DFT results

monoclinic Ag3Cl3F2 in Cm, #8
functional: r2SCAN meta-GGA
Bader volume averaged over Ag sites: 18.1 Å^3
Bader volume averaged over Cl sites: 26.6 Å^3
Bader volume averaged over F sites: 15.5 Å^3

cubic ScPdCuIn in F-43m, #216
functional: r2SCAN meta-GGA
Bader volume averaged over Sc sites: 10.8 Å^3
Bader volume averaged over Pd sites: 21.4 Å^3
Bader volume averaged over Cu sites: 16.4 Å^3
Bader volume averaged over In sites: 18.9 Å^3